DFT results

Q: What does MS1 give for the neutral H$_{\mathrm{i}}$ defect in monoclinic Li$_{5}$IrO$_{4}$ in C2/m (30-atom cell, from the pure elements) (remark: doubtful: it includes the strain energy of another functional's geometry)?
A: The formation energy is 0.07 eV.

Task: estimate the r2SCAN+SOC result for Hf2Te3 in P21/m (remark: doubtful).
Answer: density of states within about 0.2 eV of the Fermi level 0.244 states/eV per atom

Q: What does LDA give for Pb substituting for Al (site 3 of 4) in GaAl2N2P in P3m1 (1 in 16)?
A: The density of states within about 0.4 eV of the Fermi level is 0.098 states/eV per atom.

Task: estimate the HSE06 result for the Sb$_{\mathrm{Te}}$ defect (site 2 of 4) in tetragonal ordered HgSe$_{0.125}$Te$_{0.875}$ in P-42m (1 in 14).
Answer: calculated gap between filled and empty levels 0.000 eV

Task: estimate the PET-OMat-S (machine-learned potential) result for orthorhombic ScInTiZnN in Pmmm.
Answer: energy of mixing from Sc2TiZnN and In2TiZnN in the P4/mmm structure -49.66 meV/atom

Task: estimate the PBEsol result for the neutral V$_{\mathrm{Pt}}$ defect in monoclinic Zr$_{2}$PtNiGe$_{4}$ in Pm (32-atom cell) (remark: doubtful: the cell, or its vacuum, may be too small for this result).
Answer: density of states within about 0.4 eV of the Fermi level 0.569 states/eV per atom

Q: What does PBEsol give for V substituting for Sn in SnPtO4 in P2/m (1 in 4)?
A: The substitution energy is -2.03 eV.

Q: What does HSE06 give for orthorhombic Y$_{4}$BSe$_{2}$S in Cmmm?
A: The formation energy is -1.69 eV/atom.

Q: What does HSE06+D3(BJ) give for a two-dimensional (2D) nanosheet of monoclinic ordered W$_{0.2}$Mo$_{0.8}$SSe in Cm (2 layers)?
A: The calculated band gap is 1.65 eV.

Task: estimate the PET-OMat-S (machine-learned potential) result for the Be$_{\mathrm{Al}}$ defect in TiSi2-type RuAl$_{2}$ (1 in 32).
Answer: substitution energy 0.56 eV

Q: What does PBEsol+DMFT give for the Hf$_{\mathrm{Ti}}$ defect (7-fold site) in tetragonal Ti$_{5}$Se$_{4}$ in I4/m (1 in 15)?
A: The largest lasting moment of a d shell in the paramagnet is 0.248 μB and the largest instantaneous moment of a d shell is 1.655 μB.

Task: estimate the PBEsol result for the rhombohedral BaSr$_{2}$Mg$_{2}$In$_{2}$ (11-20) surface in R-3m (7.8 Å film).
Answer: surface energy 0.64 J/m2